Computed values

Compound, Space group, System, Functional, Result
monoclinic YAlSe3, "Pm, monoclinic", -, r2SCAN+rVV10, bulk modulus B 33 GPa
orthorhombic CsCeCdS3, "Cmcm, orthorhombic", -, r2SCAN+rVV10, enthalpy of formation -1.7 eV per atom
cubic Ca3Pt4Cd8, "Fm-3m, cubic", -, r²SCAN, real part of the dielectric constant at a wavelength of 633 nm -9.7; imaginary relative permittivity (2nk) at 633 nm 12
cubic CaSe2, "Pa-3, cubic", -, r2SCAN+rVV10, average QTAIM atomic volume of Ca 14.1 Å^3; average QTAIM atomic volume of Se 34.8 Å^3
rhombohedral K4ScNp3Se8, "R-3m, rhombohedral", neptunium-237 Mössbauer spectra, r2SCAN+rVV10, Np IS vs. NpAl2 23 mm/s
CuZn2AsO6, C2/c, -, r2SCAN + spin-orbit coupling, hole-band spin splitting 0.00 meV; valence-band linear Rashba/Dresselhaus spin-splitting coefficient 0.00 eV Å; conduction-electron spin splitting 0.00 meV; conduction-band spin-splitting constant α 0.00 eV Å
tetragonal Zr2Ru, "P4/mmm, tetragonal", -, r²SCAN, elastic stiffness constant C11 282 GPa; elastic stiffness constant C12 77.9 GPa; elastic stiffness constant C13 87.5 GPa; elastic stiffness constant C33 206 GPa; elastic stiffness constant C44 65.9 GPa; elastic stiffness constant C66 51.1 GPa
tetragonal Sc2MgPt4Al, "P4/mmm, tetragonal", -, r²SCAN, R(450 nm) 37 %; R(550 nm) 62 %; R(633 nm) 71 %; R(650 nm) 73 %
monoclinic ordered Mg0.5Zn0.5GeO3, "C2/c, monoclinic", -, r2SCAN shifted to the HSE06 gap, n(0) 1.80; high-frequency dielectric constant 3.24; n(589 nm) 1.83; static electronic birefringence 0.027; optical anisotropy Δn (589 nm) 0.026; constringence 44
orthorhombic Y2NpPuO8, "Pmmm, orthorhombic", -, r²SCAN, m_e* along a 2.5 m₀; effective mass of electrons along the crystallographic b axis 3.9 m₀; electron mass parallel to the c-axis 4.7 m₀
LaMn5Si3, Cmcm, -, r²SCAN, EFG tensor eigenvalue V_zz for La 3.41 ×10²¹ V/m²; electric field gradient asymmetry η at the lanthanum nucleus 0.77; La NQCC (absolute value) 17.0 MHz; highest ν_NQR(La) 3.41 MHz
triclinic Mg2Pd5Pt4, "P-1, triclinic", -, r²SCAN, ρλ figure of merit along the worst transport axis 18.5 ×10⁻¹⁶ Ω m²